Computed values

Within HSE, Ti₅Pd (Cmmm) is found to have a volume per atom of 16.4 Å³/atom.
NbMnRuIr (F4̄3m) (+0.5% biaxial strain in the (111) plane) was studied in PET-OMat-S (machine-learned potential) (remark: without LO-TO splitting), where its maximum zone-center phonon frequency (no LO-TO splitting) equals 216 1/cm.
Within r²SCAN, Pb5ZnS6 (P-3m1) is found to have a volume per atom of 24.7 Å³/atom.
FeCoNiPt (Pmmm) was studied in AM05, where its calculated energy band gap equals 0.00 eV.